Calculations on the (Se_Si–Cl_i) defect complex in diamond cubic Si in #227 (charge +1, Cs symmetry, local vibrational mode: the only one, mainly a stretch of Si-Cl) with PBEsol at r2SCAN's lattice yield an ω_harm (64-site cell, 1 k-point) of 531 1/cm.
With rev-vdW-DF2, we obtain for the band of the skeletal bend at CH bonded to two C and Ru (mixed with the antisymmetric Ru-C stretch of CH bonded to two C and Ru; the lower in wavenumber of 2 such; 2 modes per cell) at the reacting site after the step O-H* + RuCp2 → O-Ru(C5H5)* + CpH on (101)-oriented alpha-cristobalite SiO2 with 4.9 Q3 Si-OH surface sites per nm² (cell covering 1.6 square nanometres) (remark: such values missed their lab check in r2SCAN+rVV10; the product may have lower forms) an intensity-weighted centroid of the harmonic frequencies of 561 1/cm.
With PBEsol, we obtain for the band of the bend of OH bonded to two Hf (the lower in wavenumber of 2 such; one mode per cell) at the reacting site before the step OH* + aniline → NHPh* + H2O on HfO2(-111) (monoclinic, hydroxylated, terminal OH 2.3/nm², bridging OH 2.3/nm²) (cell covering 1.3 square nanometres) (remark: such values missed their lab check in r2SCAN+rVV10) a harmonic frequency of 1022 1/cm.
With r2SCAN+rVV10, we obtain for a loss peak (mostly the N-H stretch of weakly hydrogen-bonded NH bonded to two Si) in the infrared difference spectrum (after less before, reacting groups only, field normal to the surface, 20 cm-1 line width) of the step N-H* + SiMe2(NMe2)2 → N-SiMe(NMe2)2* + CH4 on β-Si3N4(0001) (NH2: 6.0 nm⁻², NH: 6.0 nm⁻²) (cell covering 1.5 square nanometres) (remark: such values missed their lab check in r2SCAN+rVV10; the product may have lower forms) a harmonic frequency of 3395 1/cm.